Task: estimate the DD-PBE0 result for an O vacancy holding two H in amorphous In-Ga-Zn oxide (In:Ga:Zn = 2:3:1) (remark: a learned potential made the glass; not checked against measurements; in r2SCAN it would probably ionise first at some sites).
Answer: std. dev. of the lowest single-hop energy barrier over sites, H migration among metal sites, charge state 0 0.54 eV

Task: estimate the HISS result for oxygen vacancy in amorphous In–Ga–Zn–O (In:Ga:Zn = 3:1:1) (remark: a learned potential made the glass; not checked against measurements).
Answer: σ over sites of the lowest single-hop barrier for vacancy migration, charge +2 0.38 eV

Task: estimate the HSE06 (relaxed in HSE06) result for H_i in a-InGaZnO4 (quench rate 270 K/ps) (remark: a learned potential made the glass; not checked against measurements; only 14 of 32 sites gave a value; in r2SCAN it would probably ionise first at some sites; a larger cell would probably lower r2SCAN's barrier at some sites).
Answer: standard deviation among sites of the lowest single-hop barrier for hydrogen hopping from a metal to a hydroxyl, charge state -1 0.45 eV

Task: estimate the DD-PBE0 result for an O vacancy that has trapped two H in amorphous In–Ga–Zn oxide of composition In:Ga:Zn = 1:1:4 (remark: a learned potential made the glass; not checked against measurements; a larger cell would probably lower r2SCAN's barrier at some sites).
Answer: standard deviation across sites of the lowest single-step barrier for H2 formation from two metal-bound H atoms in charge state 0 0.30 eV

Task: estimate the HISS result for interstitial H in amorphous Ga-Zn oxide (Ga:Zn = 1:2) (remark: a learned potential made the glass; not checked against measurements; in r2SCAN it would probably ionise first at some sites).
Answer: std. dev. of the lowest single-hop energy barrier over sites, H migration among metal sites, charge state -1 0.36 eV

Q: What does HISS give for an O vacancy occupied by two H in amorphous In-Zn oxide with In:Zn = 1:2 (remark: a learned potential made the glass; not checked against measurements)?
A: The std. dev. of the lowest single-hop energy barrier over sites, H migration among metal sites, charge state 0 is 0.35 eV.